DFT results

When the solute element In at the (0001)-oriented free surface of ruthenium [P63/mmc, no. 194] (close-packed A step with fourfold microfacet, stepped (01-19) without reconstruction (A and B steps alternate, average terrace width 10.5 Å), step-attached In_ad, 8.1 Å of step per adatom) is calculated with PBEsol, the vertical distance above the unrelaxed step edge is 0.12 angstrom, the lateral position relative to the bulk-terminated step edge (lower-terrace side positive) is 2.36 angstrom and the shortest In-Ru interatomic distance is 2.76 angstrom.